First-principles data

Calculations on the copper vacancy in sulvanite-type VCu3Te4 (at the defect's most favorable μ limit) with r2SCAN+rVV10 with HSE06 band edges yield a defect formation energy at mid-gap of 0.51 eV.

Calculations on the (101) face of MnLa2BaS5 in No. 140 (top layer S, then BaMn and, on the other side, top layer La, then S) with r²SCAN yield an average surface energy of 0.81 J m⁻², a height of occupied surface states above the valence-band maximum (VBM) of 0.14 eV and a mean direction-averaged surface stress (tensile positive) of 0.2 N/m.

With r²SCAN, we obtain for the (103) face of Co2SrAs2 in No. 139 (top layer Co, then As) a surface energy σ of 0.73 J m⁻².

With r2SCAN+rVV10 with HSE06 band edges, we obtain for a nitrogen-on-oxygen substitution in Bi2Ba4O in No. 107 (at the defect's most favorable μ limit) a defect formation energy at mid-gap of 0.30 eV.

Calculations on the (010) face of alpha-Mg2GeO4 (top layer half a layer of Mg, then O, from the bulk band edges) with HSE06 yield an EA of 2.59 eV.

Calculations on a native oxygen interstitial in ilmenite-type TiZnO3 with HSE06 yield an ε(+/2+) − E_v of 0.89 eV, an E_c − ε(+/2+) of 3.99 eV, an ε(0/+) − E_v of 1.09 eV, an E_c − ε(0/+) of 3.79 eV, an ε(2−/0) − E_v of 2.81 eV and an E_c − ε(2−/0) of 2.07 eV.

Calculations on the (101) face of Fe2Ba3O6 in No. 139 (top layer FeO, then O) with r2SCAN+U yield a surface energy σ of 0.81 J m⁻².

With r²SCAN, we obtain for the (100) face of NaCl-type NpP (top layer NpP, then NpP) a vertical relaxation of surface neptunium (negative towards the centre of the slab) of -0.08 Å and a vertical relaxation of surface phosphorus (negative towards the centre of the slab) of 0.02 Å.

With DD-RSH-CAM, we obtain for interstitial H in BiVO4 in Pbcn an ε(0/+) − E_v of 1.90 eV and an E_c − ε(0/+) of 2.61 eV.

With HSE06, we obtain for a carbon-on-arsenic substitution in chalcopyrite SnBeAs2 an ε(−/0) − E_v of 0.03 eV and an E_c − ε(−/0) of 1.31 eV.

With r²SCAN, we obtain for the (0001) face of KTe3O6F in No. 148 (top layer K, then 3 O, from the bulk band edges) a valence band maximum below the vacuum level of 5.00 eV.

With r²SCAN, we obtain for the (100) face of Ga3Fe in No. 136 (top layer FeGa2, then FeGa2, from the bulk band edges) an EA of 4.16 eV.